DFT results

Within r²SCAN+rVV10, K2PtS2 (013) covered by ZrN (100), lattice match 2 (remark: this method failed a lab check: work of separation) is found to have a work of separation of 0.901 J/m².
Within DFT-r2SCAN, amorphous SiO2/HfO2 with an oxide layer of 50% Tc and 50% Y (remark: a learned potential made the glass) is found to have a ΔV_th of -0.427 V, an increase in stack thickness of 4.27 Å and a per-cation energy referenced to the corresponding crystalline oxide of -0.181 eV.
Within r²SCAN+rVV10 with HSE06 band edges, Cu (111) on top of SiSe2 (100), lattice match 4 (remark: this method failed a lab check: a barrier's change between two metals on one substrate) is found to have a Schottky barrier height for electrons of 0.517 eV and a Schottky barrier height for holes of 2.14 eV.
Zn0.625Mg0.375S0.9375Te0.0625/Al0.0625Ga0.9375As on a (110) GaAs substrate was studied in HSE06 + spin-orbit coupling, where its valence band offset E_v(first layer) − E_v(second layer) equals -1.39 eV, its calculated band gap of the first layer equals 2.84 eV and its calculated band gap of the second layer equals 1.38 eV.
TiSi2 (001) [Fddd] covered by Ti3InN (110) was studied in r²SCAN+rVV10, where its work of separation equals 4.19 J/m², its minimum interfacial distance equals 2.40 Å and its Φ(film) − Φ(substrate) equals -0.166 eV.
Within r²SCAN+rVV10 with HSE06 band edges, Fm-3m BaS(100) on I41/amd ZrSiO4(110) is found to have a valence band offset E_v(film) − E_v(substrate) of 3.93 eV and a conduction band offset E_c(film) − E_c(substrate) of 0.509 eV.
Within r²SCAN+rVV10 with HSE06 band edges, Cmcm BaPdS2(110) on P63/mmc WSe2(0001), fit 2 is found to have a valence band offset E_v(film) − E_v(substrate) of 0.483 eV and a conduction band offset E_c(film) − E_c(substrate) of 0.270 eV.
Within r²SCAN+rVV10 with HSE06 band edges, Ca2SiO4 (110) deposited on CaMoO4 (101) is found to have a valence band offset E_v(film) − E_v(substrate) of 1.71 eV and a conduction band offset E_c(film) − E_c(substrate) of 2.82 eV.